Simulation summary

We ran HSE06+D3(BJ)//r²SCAN+rVV10 on a lone Mg adatom on otherwise adsorbate-free α-Al2O3(0001) (unreacted adsorbed state) (remark: the same calculation in r2SCAN+rVV10 missed its lab check) and found that its binding energy against the free atom (positive if bound) is 1.49 eV.
When an individual Re adatom on monolayer graphene (unreacted adsorbed state) is calculated with r²SCAN+rVV10 (remark: this method missed its lab check), the binding energy against the free atom (positive if bound) is 0.22 eV.
When a single Mo adatom on monolayer WS2 (unreacted with the surface) is calculated with rev-vdW-DF2 (remark: the same calculation in r2SCAN+rVV10 missed its lab check), the binding energy against the free atom (positive if bound) is 1.01 eV.
We ran r²SCAN+rVV10 on an In adatom on bare ZrN(100) (unreacted adsorbed state) (remark: this method missed its lab check) and found that its binding energy against the free atom (positive if bound) is 2.60 eV.
We ran RPBE on a tin adatom on tantalum (110) (unreacted adsorbed state) (remark: the same calculation in r2SCAN+rVV10 missed its lab check) and found that its binding energy against the free atom (positive if bound) is 3.59 eV.
We ran GGA-PBEsol on an isolated Ru atom on pristine W2N(001) (tetragonal, prototype β-Mo2N) (unreacted adsorbed state) (remark: the same calculation in r2SCAN+rVV10 missed its lab check; rests on an intact structure that is metastable against reacting with the surface; the surface is metastable, as it has a lower form) and found that its binding energy against the free atom (positive if bound) is 6.62 eV.
When one Ir adatom on Si(110):H (one H on each surface Si) (reactive adsorption included) is calculated with r²SCAN+rVV10 (remark: this method missed its lab check; it reacts with the surface, and a lower structure may well be missing), the binding energy against the free atom (positive if bound) is 5.43 eV.
When Pd adatom on bare TiN(111), Ti-terminated (unreacted adsorbed state) is calculated with RPBE (remark: the same calculation in r2SCAN+rVV10 missed its lab check; the program warned about an electronic state; the slab's magnetism may be an artefact), the binding energy against the free atom (positive if bound) is 3.99 eV.